crystal, symmetry, system, theory, remark, work function [eV]
Pt4ZnAl3, #139, "(100) slab, 6.0 Å film", r²SCAN+SOC, -, 4.80
Mg2RhAu, #123, "(110) slab, 11.4 Å film", r²SCAN+D3(BJ)-ATM, -, 4.37
LaNiGe, #129, "(100) slab, 8.4 Å film", BLYP, -, 2.17
Hf5Rh4Cu, P4/mmm, "(110) surface, 9.2 Å film", r²SCAN, -, 3.98
La2PtSi2, #12, "(010) slab, 6.4 Å film", GGA-PBEsol, -, 3.45
MgSnP, -, "(100)-oriented slab, about 9 Å thick (on the ordered crystal's own axes), with Cd for the outermost Mg", rVV10, -, 4.13
HfZr2Rh3, -, "(001) film, about 15 Å thick (on the ordered crystal's own axes), with Ni for the outermost Rh", OFR2, -, 3.47
ordered ScSe0.8S0.2, #71, "(010) slab, 10.7 Å film", GGA-PBEsol, -, 3.22
NbRu3Ni2Al4, #38, "(010) slab, 8.4 Å film", r²SCAN, -, 4.87
orthorhombic RuB2, -, "(100) slab, 7.1 Å film", WC, -, 4.98
α-HfSb2, -, "(010) slab, 3.7 Å film", r²SCAN+SOC, -, 4.11
AuCoS2, #13, "(010) slab, 9.9 Å film", GGA-PBEsol, -, 5.07
Zr4TaC4, I4/m, "(100) surface, 14.5 Å film", HISS, -, 3.16
Fe3Sn, #194, "(10-10) slab, 9.3 Å film", GGA-PBEsol, -, 4.63
AuCu3Sn4, #164, "(10-10) slab, 3.6 Å film", GGA-PBEsol, -, 4.41
Sr5Mg, #189, "(10-10) slab, 18.2 Å film", TM, -, 2.59
TaWS3Se, -, isolated sheet, r²SCAN+SOC, -, 5.67
HfPd2Cu, #59, "(100) slab, 6.8 Å film", GGA-PBEsol, -, 4.39
LaCu2P2, #139, "(101) slab, 11.0 Å film", EV93, -, 4.35
TiMnRhGe, #216, "(110) slab, 12.6 Å film", BLYP, -, 3.76
SrAuAg2, R3m, "(11-20) surface, 9.3 Å film", HSE06, -, 3.57
Mn2FeAs, #216, "(110) slab, 4.0 Å film", HISS, doubtful, 3.73
TiTaCu, #129, "(100) slab, 8.0 Å film", HSE06, -, 3.56
Ti3VCo4, P4/mmm, "(110) surface, 6.2 Å film", r²SCAN, doubtful, 4.25
EuCdSn, #186, "(10-10) slab, 4.2 Å film", r²SCAN, -, 3.85
Ta5Co, #65, "(100) slab, 9.1 Å film", HSE06, -, 4.70
FePt4, #87, "(100) slab, 6.1 Å film", r²SCAN, -, 5.08
Ni2B, #62, "(001) slab, 9.3 Å film", optB86b-vdW, -, 5.02
Sc2Cu2Bi, #127, "(101) slab, 5.0 Å film", GGA-PBEsol, -, 3.42
SrPtZn, #62, "(010) slab, 8.9 Å film", AM05, -, 2.48
W5Mo4, -, "(100)-oriented slab, about 9 Å thick", BLYP, -, 3.23
SrCrNiP2, I-4m2, "(100) surface, 15.2 Å film", r²SCAN, doubtful, 3.98